Simulation summary

At the r2SCAN+rVV10 level, Hg2CdTe2Se (Cmc21) shows an electrons per atom (filled shells, Hg 5d) of 10, a band centre from the Fermi level (filled shells, Hg 5d) of -6.85 eV, an electrons per atom (filled shells, Cd 4d) of 10, a band centre from the Fermi level (filled shells, Cd 4d) of -8.52 eV, an electrons per atom (filled shells, Te 5s) of 1.9 and a band centre from the Fermi level (filled shells, Te 5s) of -11.16 eV.